First-principles data

* ZrIrCoZn (F-43m), (110) surface, 8.7 Å film: HISS+SOC calculated VBM–CBM gap 0.00 eV